Calculated properties

At the DFT (r2SCAN) level, Y2Ru3Ge5 [Ibam] shows a shear modulus of 76 GPa and a Young's modulus of 196 GPa. At the DFT (r2SCAN) level, monoclinic V$_3$Sb$_4$ [C2/m] shows a shear modulus of 38 GPa and a Young's modulus of 94 GPa. According to r2SCAN+rVV10, monoclinic Cd$_2$Sn$_2$BiP$_3$ [C2] has a shear modulus of 25 GPa and a Young's modulus of 66 GPa. According to DFT (r2SCAN), tetragonal Co$_3$Pt$_4$ [I4/mmm] has a shear modulus of 97 GPa and a Young's modulus of 257 GPa. At the r2SCAN+D4 level, Bi3SbTe6 [Cm] shows a shear modulus of 17 GPa and a Young's modulus of 42 GPa. According to DFT (r2SCAN), ScSiSe3 [P-31m] has a shear modulus of 15 GPa and a Young's modulus of 36 GPa. According to DFT (r2SCAN), orthorhombic La$_2$Pd$_3$Sn$_5$ [Ibam] has a shear modulus of 33 GPa and a Young's modulus of 87 GPa. At the DFT (r2SCAN) level, orthorhombic BiCu$_3$O$_6$ [Cmmm] shows a shear modulus of 61 GPa and a Young's modulus of 163 GPa. At the r2SCAN+rVV10 level, La2SbI2 [R-3m] shows a shear modulus of 12 GPa and a Young's modulus of 32 GPa. At the DFT (r2SCAN) level, tetragonal Pt$_5$Ge$_2$ [P4/mmm] shows a shear modulus of 68 GPa and a Young's modulus of 185 GPa. At the r2SCAN+rVV10 level, orthorhombic YInO$_3$ [Pnma] shows a shear modulus of 65 GPa and a Young's modulus of 173 GPa. At the DFT (r2SCAN) level, orthorhombic TaRe [Cmmm] shows a shear modulus of 134 GPa and a Young's modulus of 350 GPa. At the DFT (r2SCAN) level, Mn31InN32 [I4/mmm] shows a shear modulus of 125 GPa and a Young's modulus of 310 GPa. At the r2SCAN+rVV10 level, trigonal In$_{16}$Ge$_{15}$RuTe$_{48}$ [P31m] shows a shear modulus of 15 GPa and a Young's modulus of 38 GPa. According to DFT (r2SCAN), tetragonal Sc$_5$GaS$_4$ [I4/m] has a shear modulus of 64 GPa and a Young's modulus of 156 GPa. At the DFT (r2SCAN) level, tetragonal CaNb$_2$Ir$_2$ [I4/mmm] shows a shear modulus of 55 GPa and a Young's modulus of 147 GPa. According to DFT (r2SCAN), rhombohedral K$_2$Ag$_2$Zn$_{15}$ [R-3m] has a shear modulus of 29 GPa and a Young's modulus of 76 GPa. According to r2SCAN+rVV10, trigonal HfNb$_2$C$_3$ [P-3m1] has a shear modulus of 215 GPa and a Young's modulus of 519 GPa. According to DFT (r2SCAN), monoclinic Hf$_5$NbC$_5$ [C2/m] has a shear modulus of 161 GPa and a Young's modulus of 390 GPa. At the DFT (r2SCAN) level, hexagonal Li$_3$As [P6$_3$/mmc] shows a shear modulus of 32 GPa and a Young's modulus of 75 GPa. At the DFT (r2SCAN) level, AlB2-type VB$_2$ shows a shear modulus of 257 GPa and a Young's modulus of 597 GPa. In experiments on it, the Young's modulus is 510 GPa. According to r2SCAN+rVV10, Li4Hf3S8 [R-3m] has a shear modulus of 39 GPa and a Young's modulus of 95 GPa. According to DFT (r2SCAN), orthorhombic Hf$_3$Ni$_4$Ge$_2$Si$_2$ [Immm] has a shear modulus of 113 GPa and a Young's modulus of 280 GPa. According to DFT (r2SCAN), orthorhombic Zr$_3$OsO [Cmcm] has a shear modulus of 81 GPa and a Young's modulus of 211 GPa.